First-principles data

Task: estimate the DFT-r2SCAN result for orthorhombic GaNiPt4 (010) [Cmmm] (11.1 Å film).
Answer: net moment 0.26 μB per atom

Q: What does DFT-PBEsol give for Si-site Ni (Ni_{Si}) (next to 3 Fe) in monoclinic FeZr3Si3 [C2/m] (1 in 18)?
A: The lattice constant a is 9.856 Å, the lattice constant b is 3.821 Å, the lattice constant c is 12.82 Å and the change in volume per atom is -0.188 %.

Task: estimate the r²SCAN+rVV10 result for V6NiP [P3] (remark: doubtful: it includes the strain energy of another functional's geometry).
Answer: energy of formation -0.42 eV per atom

Q: What does r²SCAN+rVV10 give for hexagonal AuMn4C2As (11-20) [P-6m2] (5.9 Å film)?
A: The net moment is 1.54 μB per atom.

Task: estimate the r²SCAN+SOC result for monoclinic Sc5GeTe5 [C2/m].
Answer: density of states within about 0.4 eV of the Fermi level 0.306 states/eV per atom

Q: What does DFT-r2SCAN give for the (001) surface of Zr6Ru5Pd [Immm] (20.7 Å film)?
A: The mean distance to the nearest neighbour is 2.770 Å, the distance between the film's outermost nuclei is 18.69 Å and the shortest distance between two atoms is 2.627 Å.

Task: estimate the DFT-HSE06 result for trigonal InCaCsBr6 (11-20) [P312] (14.4 Å film).
Answer: theoretical smallest direct gap 3.538 eV

Task: estimate the DFT (LDA) result for Sb-site Na (Na_{Sb}) (site 2 of 2) in rhombohedral GeSb2Te4 [R3m] (1 in 8).
Answer: theoretical widest gap near the Fermi level 0.243 eV and theoretical gap between filled and empty levels 0.026 eV

Task: estimate the DFT-HSE06 result for Se-site Cl (Cl_{Se}) in trigonal Ag3RbSe2 [P-3m1] (1 in 12).
Answer: theoretical widest gap near the Fermi level 1.075 eV, theoretical gap between filled and empty levels 0.851 eV, net spin moment of the cell 1 μB and largest spin moment on one atom 0.156 μB

Task: estimate the r²SCAN+D3(BJ)-ATM result for rhombohedral Li4NaNBr2 (11-20) [R-3m] (3.8 Å film).
Answer: electron affinity 1.76 eV

Q: What does SOGGA11 give for a neutral Sb vacancy in UAsSb [P4/nmm] (24-atom cell)?
A: The density of states within about 0.4 eV of the Fermi level is 1.989 states/eV per atom and the largest spin moment on one atom is 1.653 μB.

Q: What does optB86b-vdW give for the (110) surface of MgTiAu4 [P4/mmm] (9.6 Å film) (remark: doubtful: it includes the strain energy of another functional's geometry)?
A: The surface energy is 1.26 J/m².